DFT results

At the r2SCAN+rVV10//rev-vdW-DF2 level, the C(CH2CO)CHCHCHCH ring adsorbed on Ir(100) (remark: the same calculation in rev-vdW-DF2 missed its lab check) shows an E_form (ref. H2O(g), CH4(g), H2(g)) of 5.64 eV. According to HSE06, interstitial O near the a-HfO2/a-Al2O3 interface (0.9 Å into the amorphous HfO2 from interface 1, bonded to 1 Hf + 1 O at charge +2, bonded to 2 Al + 1 Hf at charge -2, Fermi level at the VBM of amorphous HfO2, against O2 molecules) (remark: one site in one model; includes a wider rearrangement of the stack; not converged with the cell's size; not checked against measurements) has a ΔH_f (q = +1) of -0.61 eV and a ΔH_f (q = 0) of 1.03 eV. According to HSE06, a single indium vacancy near the interface of fully strained In0.5Ga0.5As on (001)-oriented InP (8.1 Å into the In0.5Ga0.5As from interface 1, at a site bonded to 4 As, Fermi level at the VBM of In0.5Ga0.5As, against tetragonal In) (remark: one site in one model; a hybrid's energy for a metal is a doubtful reference; not checked against measurements) has a ΔH_f (q = -1) of 3.92 eV, a ΔH_f (q = -2) of 4.27 eV and a ΔH_f (q = -3) of 4.85 eV. According to optB88-vdW//rev-vdW-DF2, atomic O adsorbed on Rh(211) precovered with 2.8 CH2CHCH2 per nm² (1.07 nm² cell) (remark: the same calculation in rev-vdW-DF2 missed its lab check on clean surfaces; the layer rearranges into a higher form than its reference, and a lower one may exist) has a formation energy ΔE_f with respect to gaseous H2O and H2 of 0.33 eV and a change in adsorption energy relative to the clean surface (positive = weaker binding) of 0.30 eV. According to rev-vdW-DF2, CH3C(O)CHC(CH2)O(ads) on RuAl(110) with Al/Ru termination (remark: this method missed its lab check) has an E_form (ref. CH4(g), H2O(g), H2(g)) of 3.84 eV. At the r2SCAN level, Si2N2O/Si(001) interface with a nearby nitrogen vacancy (in a-Si2N2O 2.4 Å from interface 1, at a site bound to 3 Si, Fermi energy at the Si valence-band edge, against the isolated N2 molecule) (remark: one site in one model; not checked against measurements) shows a ΔH_f (q = 0) of 4.19 eV and a ΔH_f (q = -1) of 4.77 eV. According to r2SCAN, an O vacancy near the interface of amorphous ZrO2 on amorphous Al2O3 (2.0 Å into the amorphous ZrO2 from interface 1, at a site bonded to 3 Zr, Fermi level at the VBM of amorphous ZrO2, against O2 molecules) (remark: one site in one model; not checked against measurements) has a ΔH_f (q = 0) of 6.44 eV. According to optB88-vdW//rev-vdW-DF2, the H adatom on C2H5-precovered, Al-terminated Al3Ta(110) (4.3 C2H5 per nm²) (simulation cell of 1.4 nm² in the surface plane) (remark: the same calculation in rev-vdW-DF2 missed its lab check on clean surfaces) has a formation energy E_f with respect to gaseous H2 of -0.36 eV and a change in adsorption energy relative to the clean surface (positive = weaker binding) of -0.41 eV. At the r2SCAN+rVV10//rev-vdW-DF2 level, SiBrCl adsorbed on the ScSi (010) face terminated by scandium and silicon (c axis shortest, b axis longest) (remark: the same calculation in rev-vdW-DF2 missed its lab check; some starts fell apart, so it may be short-lived) shows an E_form using HCl, SiH4, HBr and H2 gases as references of -3.46 eV. At the HISS level, N replacing O near the interface of a SiO2 overlayer on Si3N4 (5.2 Å into the amorphous SiO2 from interface 2, at a site bonded to 2 Si, Fermi level at the VBM of amorphous Si3N4, against N2 molecules and O2 molecules) (remark: one site in one model; not converged with the cell's size; not checked against measurements) shows a ΔH_f (q = -1) of 7.01 eV. According to r2SCAN+rVV10//rev-vdW-DF2, CH2 on CH3-precovered (7.6 nm⁻²) Ni-terminated δ-Ni2Si(100), b<a<c (simulation cell of 1.05 nm² in the surface plane) (remark: the same calculation in rev-vdW-DF2 missed its lab check on clean surfaces; the search may have missed a lower arrangement of the layer) has a formation energy ΔE_f with respect to gaseous CH4 and H2 of 1.91 eV and a change in adsorption energy relative to the clean surface (positive = weaker binding) of 0.90 eV. At the r2SCAN level, H_i close to the Ge(001)–SiO2 boundary (1.0 Å into the amorphous SiO2 from interface 2, bonded to 1 O at charge +1, bonded to 1 O at charge -1, Fermi level at the VBM of Ge, against H2 molecules) (remark: one site in one model; includes a wider rearrangement of the stack; the H stays a proton, with its electrons on the stack's own atoms; not checked against measurements) shows a ΔH_f (q = -1) of 1.02 eV.